{"compound": "GaCr2", "space_group": "I4/mmm, No. 139", "method": "r2SCAN meta-GGA", "compression modulus [GPa]": 98}
{"compound": "SnNiS", "space_group": "P2_13, No. 198", "method": "r2SCAN+rVV10", "compression modulus [GPa]": 112}
{"compound": "InCuBaS3", "space_group": "Cmcm, No. 63", "method": "r2SCAN meta-GGA", "compression modulus [GPa]": 58}
{"compound": "strontium cerate", "space_group": "R-3, No. 148", "method": "r2SCAN meta-GGA", "compression modulus [GPa]": 97, "lab value": "SrCeO3 (GdFeO3-type perovskite, Pnma): bulk modulus 110 GPa (isothermal, from high-pressure compression)"}